Calculated properties

| compound | space group | theory | remark | result |
|---|---|---|---|---|
| MgNaCsSe2 | I-4m2 | PET-OMAD-S (machine-learned potential) | - | volume 29.6 Å³/atom |
| RhCs2F5 | P4/mmm | HSEsol | - | calculated band gap 2.57 eV |
| Pd2AuAl3 | P4/mmm | DFT-r2SCAN | - | volume 14.8 Å³/atom |
| CuKTe | Cmcm | DFT-HSE06 | doubtful: the cell isn't fully relaxed | mean electron mass 0.52 m_e |